First-principles data

We ran HISS on a sheet of HfSnPtSe6 (space group R3) (1 layer) and found that its computed bandgap is 1.9 eV. We ran r2SCAN+D4 on a neutral As vacancy (next to 2 Ga and 2 In) in ordered In₀.₄Ga₀.₂Al₀.₄As (space group I-4m2, no. 119) (50 atoms per supercell) and found that its total spin magnetic moment of the cell is 1 μ_B and its largest atomic spin magnetic moment is 0.108 μ_B.